Calculated properties

Te-I, uniaxial strain ∥ [112̄0]: -1% by PBE+D3(BJ) => cell length a 4.308 Å, c 5.991 Å, volumetric mass density 6.645 g cm⁻³, mean nearest-neighbour (NN) spacing 2.917 Å, minimum first-shell coordination distance d_min of Te 2.916 Å, largest Te–ligand distance in the first coordination shell 2.919 Å [observed: unstrained Te (hexagonal A8, P3121): a = 4.456, c = 5.927 Å (293 K); unstrained Te (hexagonal chains, P3121): density = 6.25 g/cm³ (298 K)]